Calculated properties

When the SrRhPtSn2(102) surface (P4/nmm) is calculated with r²SCAN, the surface energy per unit area is 1.03 J m-2. We ran r2SCAN+rVV10 on the KPN2(101) surface (I-42d) and found that its surface energy per unit area is 1.53 J m-2. We ran r²SCAN on the UNb2O7(010) surface (Cmcm) and found that its surface energy per unit area is 0.94 J m-2. When the BiMg2O4(111) surface (Fd-3m) is calculated with r²SCAN, the surface energy per unit area is 1.15 J m-2. We ran r2SCAN+rVV10 on the Ba3P4(010) surface (Fdd2) and found that its surface energy per unit area is 0.64 J m-2. When the YNi2Si(201) surface (Pnma) (non-spin-polarized) is calculated with r²SCAN, the surface energy per unit area is 1.63 J m-2. When the SrAuO2(201) surface (C2/m) is calculated with r²SCAN, the surface energy per unit area is 0.77 J m-2. When the (02-21) facet of indium hydroxide (In(OH)3) (R-3) is calculated with r²SCAN, the surface energy per unit area is 0.82 J m-2. We ran r2SCAN+rVV10 on the Ca2Au2Bi(041) surface (Cmmm) and found that its surface energy per unit area is 0.77 J m-2. We ran r2SCAN+rVV10 on the TiMoTc2(211) surface (Fm-3m) and found that its surface energy per unit area is 3.55 J m-2. We ran r²SCAN on the (021) surface of Zn7BeTe8O32 (C2) and found that its surface energy per unit area is 0.83 J m-2. We ran DFT-LDA on the Zr5N6(10-1) surface (C2/m) and found that its surface energy per unit area is 1.49 J m-2. We ran r²SCAN on the Zr6Sb2N(10-1) surface (C2/m) and found that its surface energy per unit area is 1.72 J m-2. We ran r²SCAN on the Ba2GeP2(22-1) surface (P21/c) and found that its surface energy per unit area is 0.53 J m-2. When the (10-1) surface of CaHo2Te2Se2 (P2/m) is calculated with r2SCAN+rVV10, the surface energy per unit area is 0.58 J m-2. When the (10-11) surface of CoIn8 (P-62m) is calculated with r²SCAN, the surface energy per unit area is 0.49 J m-2. We ran r2SCAN+rVV10 on the LaScAl4(10-11) surface (R-3m) and found that its surface energy per unit area is 1.40 J m-2. We ran r2SCAN+rVV10 on the Sc4Sb3(211) surface (I-43d) and found that its surface energy per unit area is 1.24 J m-2. When the HoGa6(101) surface (P4/nbm) is calculated with r²SCAN, the surface energy per unit area is 0.88 J m-2. We ran r²SCAN on the (01-12) surface of Mg5Ta3N8 (R-3m) and found that its surface energy per unit area is 1.28 J m-2. We ran r²SCAN on the (20-1) facet of cadmium metavanadate (CdV2O6) (C2/m) and found that its surface energy per unit area is 0.43 J m-2. When the Zr2N2S(0001) surface (P63/mmc) is calculated with r²SCAN, the surface energy per unit area is 1.18 J m-2. We ran r²SCAN on the (21-30) surface of BaPt3Cu2 (P6/mmm) and found that its surface energy per unit area is 1.47 J m-2. We ran r²SCAN on the Ca2Ni3Si5(321) surface (Ibam) (non-spin-polarized) and found that its surface energy per unit area is 1.34 J m-2.